Computed values

Task: estimate the SevenNet-l3i5 (machine-learned potential) result for the (110) facet of thortveitite-type indium digermanate (C2/m, monoclinic) (5.3 Å thick).
Answer: surface energy per unit area 0.80 J/m²